Simulation summary

LuPdGa2 (Cmcm, No. 63) (r2SCAN structure, axes a < c < b) was studied in LAK, where its ballistic conductance per area (across the (111) plane) equals 0.516 ×10¹⁵ S/m².
Within B2GP-PLYP-D3(BJ)//ωB97X-D3(BJ), the gas-phase dissociation GeH(NMe2)2 → GeH(NMe2) + NMe2 (remark: not checked against measurements) is found to have a bond dissociation energy at 0 K of 1.30 eV.
Within B2GP-PLYP-D3(BJ)//ωB97X-D3(BJ), gaseous GeCl2(thf) (name: dichloro(tetrahydrofuran)germanium) (remark: not checked against measurements) is found to have a vertical ionization energy of 9.12 eV, an adiabatic ionization energy of 8.35 eV, an adiabatic electron affinity (the anion is in loosely held pieces) of 0.90 eV and an anion vertical detachment energy (the anion is in loosely held pieces) of 1.87 eV.
Within PBEsol + non-self-consistent spin-orbit coupling on rescaled r²SCAN geometries, a freestanding (110) thin film (t = 0.68 nm) of Ir (Fm-3m, No. 225) (5 atomic layers, with 9.5 O atoms/nm² adsorbed in an ordered layer on the top face, 300 K, current along [1-10]) (remark: not checked against measurements; for the clean film: functionals differ widely on its moments) is found to have a ratio to the clean film's ballistic conductance (along the same crystal direction) of 0.852.